Simulation summary

According to rev-vdW-DF2, breakdown of MoO(CH<sub>2</sub>CHCHCH<sub>2</sub>) already adsorbed on molybdenum (110) into MoO* and CH<sub>2</sub>CHCHCH<sub>2</sub>* (remark: this method puts whole depositions too far uphill; close to its periodic image, so may depend on the cell's size) has a reaction energy (each species adsorbed separately) of 0.51 eV.
According to r2SCAN+rVV10, the reaction SiMe3(NMe2) → SiMe3* + NMe2* (SiMe3(NMe2) = (dimethylamino)trimethylsilane) on amorphous Al<sub>2</sub>O<sub>3</sub> surface with 7.2 F atoms per nm² (in-plane cell area 1.11 nm²) (remark: not checked against measurements; a product has no bond to the surface, and might desorb; one patch of a glass that a learned potential made; the slab has a lower form) has a reaction energy (from the separated reactants to the adsorbed products) of -0.90 eV.
At the optB88-vdW//rev-vdW-DF2 level, the reaction Ru(C2H5)(CO)* → Ru(CO)* + C2H5* on Ru(10-15) (remark: this method puts whole depositions too far uphill) shows a reaction energy (each species adsorbed separately) of -0.12 eV.
According to RPBE//r2SCAN+rVV10, the reaction O-SiH(NMe2)2* + OH → O-Si(NMe2)2* + H2O (hydrogen abstraction by a radical; following O-H* + SiH(NMe2)3 → O-SiH(NMe2)2* + HNMe2; the grafted Si is bonded to one O of the surface) on SiO<sub>2</sub>(101) (α-cristobalite, 4.9 single silanols/nm²) (A<sub>cell</sub> = 1.63 nm²) (remark: not checked against measurements) has a reaction energy (from the separated reactants to the separated products) of -1.26 eV, a reaction energy (from the separated reactants to the adsorbed products, before desorption) of -1.34 eV and a desorption energy of the gaseous product of 0.08 eV.
At the rev-vdW-DF2//r2SCAN+rVV10 level, the reaction CH3* + H* → CH4(g) (recombinative desorption) at two bonded surface atoms (Ga-CH3 and N-H) on GaN (11-20) surface, otherwise clean (in-plane supercell area 1.14 nm²) (remark: not checked against measurements) shows a reaction energy (to the separated products) of 0.79 eV, a reaction energy (to the adsorbed products, before desorption) of 0.62 eV and a desorption energy of the gaseous product of 0.17 eV.
According to RPBE//rev-vdW-DF2, the reaction Sc(CH<sub>3</sub>C(O)CHC(CH<sub>2</sub>)O)* → Sc* + CH<sub>3</sub>C(O)CHC(CH<sub>2</sub>)O* on Al/Sc-terminated Al<sub>3</sub>Sc(111) (remark: this method puts whole depositions too far uphill) has a reaction energy (each species adsorbed separately) of 1.59 eV.
According to optB88-vdW//r2SCAN+rVV10, the reaction O-H* + HfCp2Me2 → O-Hf(C5H5)Me2* + CpH (HfCp2Me2 = bis(cyclopentadienyl)dimethylhafnium) at a full inhibitor layer of (dimethylamino)trimethylsilane (bound by SiMe3(NMe2) + H* → SiC3H9* + C2H7N; 2.5 per nm²), less one molecule per cell, on amorphous HfO<sub>2</sub> with 6.7×10¹⁴ OH/cm² (in-plane cell area 1.19 nm²) (remark: not checked against measurements; one patch of a glass that a learned potential made) has a reaction energy (from the separated reactants to the adsorbed products) of -1.40 eV and a reaction energy (from the separated reactants to the separated products) of -0.87 eV.
At the RPBE//rev-vdW-DF2 level, the H-transfer step from adsorbed SiH<sub>2</sub> to the Ir(211) surface, SiH<sub>2</sub>* → SiH* + H* (remark: not checked against measurements) shows a reaction energy (each species adsorbed separately) of -1.61 eV.
At the HSE06-D3(BJ)//r2SCAN+rVV10 level, the reaction [C2H3O2]* + Hf(OtBu)4 → OtBu* + [C2H3O2]Hf(OtBu)3 (Hf(OtBu)4 = tetrakis(tert-butoxo)hafnium) at a full inhibitor layer of acetic acid (bound by AcOH + NH2* → C2H3O2* + NH3; 4.3 per nm²) on amorphous Si<sub>3</sub>N<sub>4</sub> surface with 4.3 NH<sub>2</sub> nm⁻² and 4.3 NH nm⁻² (in-plane cell area 1.16 nm²) (remark: not checked against measurements; its edge-sharing tetrahedra may be unusually reactive; one patch of a glass that a learned potential made; the slab has a lower form) shows a reaction energy (from the separated reactants to the adsorbed products) of -0.62 eV and a reaction energy (from the separated reactants to the separated products) of 0.06 eV.
At the r2SCAN+rVV10//rev-vdW-DF2 level, the reaction CH2CCCHCHCH* + O* → CH2CCCHCHC* + OH* on Rh(211) (remark: not checked against measurements; the slab's lower magnetic state isn't used) shows a reaction energy (each species adsorbed separately) of -0.53 eV.
According to r2SCAN+rVV10, the reaction WCl5 → WCl4* + Cl* at a full inhibitor layer of aniline (bound by aniline → C6H6N* + ½ H2; 2.0 per nm²) on clean tungsten (110) surface (in-plane cell area 1.48 nm²) (remark: not checked against measurements; the inhibitors move aside, over an unknown barrier) has a reaction energy (from the separated reactants to the adsorbed products) of -4.92 eV.
According to HSE06-D3(BJ)//r2SCAN+rVV10, the reaction H* + H* → H2(g) (recombinative desorption) at neighbouring atoms of two dimers in one row (Si-H and Ge-H) on otherwise clean silicon (001)-(2×1) surface (in-plane supercell area 2.36 nm²) (remark: not checked against measurements; the reference surface relaxed to a lower form) has a reaction energy (to the separated products) of 1.43 eV, a reaction energy (to the adsorbed products, before desorption) of 1.33 eV and a desorption energy of the gaseous product of 0.10 eV.
According to RPBE//rev-vdW-DF2, breakdown of CCHC(CHC)CHC already adsorbed on cobalt (0001) into CCHCCHC* and CHC* (remark: not checked against measurements) has a reaction energy (each species adsorbed separately) of 0.20 eV.